When Ta2Si (I4/mcm) is measured, the formation enthalpy is -30.7 kcal/mol (298 K). DFT (PBE) gives tetragonal ditantalum silicide [No. 140] (remark: doubtful: it includes the strain energy of another functional's geometry) a formation enthalpy of -0.55 eV/atom.
MACE-MPA-0 (machine-learned potential) gives monoclinic In2GeSiO7 [No. 8] a formation enthalpy of -2.10 eV/atom.
DFT-LDA predicts that PdNiSeTe [P3m1] (remark: doubtful: it includes the strain energy of another functional's geometry) has a formation enthalpy of -0.25 eV/atom.
optB88-vdW predicts that half-Heusler TiPtGe [No. 216] (remark: doubtful: it includes the strain energy of another functional's geometry) has a formation enthalpy of -0.85 eV/atom.
DFT (PBEsol) predicts that CdHgSe2 [P3m1] has a formation enthalpy of -0.37 eV/atom.
DFT (PBE) gives cubic Ba3CaTi4O12 [No. 229] a formation enthalpy of -3.08 eV/atom.
DFT-LDA predicts that monoclinic ZrSn3Se2S6 [No. 12] has a formation enthalpy of -0.69 eV/atom.
DFT-LDA gives Heusler LiIrGa2 (remark: doubtful: it includes the strain energy of another functional's geometry) a formation enthalpy of -0.50 eV/atom.
PET-OMAD-S+D3(BJ) (machine-learned potential) gives CdMgZn2Se2Te2 [Cmm2] a formation enthalpy of -0.53 eV/atom.
MACE-MPA-0 (machine-learned potential) predicts that trigonal strontium magnesium niobate [No. 164] has a formation enthalpy of -3.02 eV/atom.
TPSS gives orthorhombic Na2MgCl4 [No. 55] (remark: doubtful: it includes the strain energy of another functional's geometry) a formation enthalpy of -1.88 eV/atom.
DFT (PBEsol) gives trigonal SnGe3 [No. 164] a formation enthalpy of 0.05 eV/atom.
PET-MAD-S 1.6 (machine-learned potential) gives BAs [P63/mmc] (remark: doubtful: it includes the strain energy of another functional's geometry) a formation enthalpy of 0.25 eV/atom.
Experimentally, MgGeO3 (phase not stated) has a formation enthalpy of -1208.3 kJ/mol (298 K). DFT (PBE) predicts that rhombohedral magnesium metagermanate [No. 155] (remark: doubtful: it includes the strain energy of another functional's geometry) has a formation enthalpy of -2.04 eV/atom.
DFT (PBEsol) gives NbVO5 [Cc] a formation enthalpy of -2.50 eV/atom.
r2SCAN meta-GGA gives trigonal AlIn2Ga3Sb6 [No. 157] a formation enthalpy of -0.22 eV/atom.